First-principles data

The (010) facet of Al6Ni5Pt in Cmmm, No. 65 (6.2 Å film) was studied in r²SCAN+rVV10, where its electron work function equals 4.8 eV. Within HSE06 hybrid DFT, a neutral Ag-on-Se antisite in Ba2Ag2SeTeF2 in P4mm (32-atom cell) is found to have a calculated HOMO-LUMO gap of 0.000 eV and a largest on-site spin moment of 0.061 μ_B. Within HSEsol+SOC, Co3Si5V in I-4m2, No. 119 is found to have a DOS within ~0.4 eV of EF of 0.261 states/eV per atom. The (001) facet of GaLiO6Si2 clinopyroxene in C2/c, No. 15 (9.9 Å film) was studied in r²SCAN+D4, where its calculated lowest direct band-gap energy E_dir equals 2.973 eV.